First-principles data

r2SCAN meta-GGA predicts that SnPbSeTe (space group C2) has an average distance between Pb and its 6 nearest neighbours of 3.193 angstrom and an average distance between Sn and its 6 nearest neighbours of 3.168 angstrom.
DFT (PBEsol) predicts that PbGeSn2S3Se (space group Pm) has an average distance between Pb and its 6 nearest neighbours of 2.942 angstrom and an average distance between Ge and its 6 nearest neighbours of 2.848 angstrom.
DFT (PBEsol) gives Sn3PbS3Se (space group Cm) an average distance between Pb and its 6 nearest neighbours of 2.957 angstrom and an average distance between Sn and its 6 nearest neighbours of 2.904 angstrom.
r2SCAN+rVV10 gives Ca3PbTe2Br4 (space group Pm) an average distance between Pb and its 6 nearest neighbours of 3.139 angstrom and an average distance between Ca and its 6 nearest neighbours of 3.043 angstrom.
r2SCAN meta-GGA predicts that SnPbSe4O12 (space group P-1) has an average distance between Pb and its 6 nearest neighbours of 2.168 angstrom.
r2SCAN meta-GGA predicts that LiPbBr3 (space group P21/m) has an average distance between Pb and its 6 nearest neighbours of 3.050 angstrom.
HSE06 hybrid DFT gives SnPbS4 (space group P21/c) an average distance between Pb and its 6 nearest neighbours of 2.992 angstrom and an average distance between Sn and its 6 nearest neighbours of 2.934 angstrom.
DFT (PBEsol) predicts that Sn2PbGe3Te6 (space group P1) has an average distance between Pb and its 6 nearest neighbours of 3.183 angstrom.
r2SCAN meta-GGA predicts that Sn4PbSeTe4 (space group Cm) has an average distance between Pb and its 6 nearest neighbours of 3.224 angstrom and an average distance between Sn and its 6 nearest neighbours of 3.191 angstrom.
DFT (PBEsol) predicts that CdPb3Sn2S6 (space group Pm) has an average distance between Pb and its 6 nearest neighbours of 2.928 angstrom and an average distance between Cd and its 6 nearest neighbours of 2.794 angstrom.